DFT results

a shorted capacitor of polar (Pca21) Hf0.5Zr0.5O2 (001) between Mo(110) electrodes, 8 cation planes thick, ordered alloy, bcc Mo strained to fit the film, single domain, polarization counted from cubic fluorite, with Si in place of all the outermost cations at its top interface, at the top electrode
functional: PBEsol with a finer k-mesh on r2SCAN+rVV10 geometries
remark: the same calculation in r2SCAN+rVV10 missed its lab check; an interface reacted; includes any change in the interface's bonding
ΔφBn on switching P from pointing toward the electrode to pointing away from it: 0.65 eV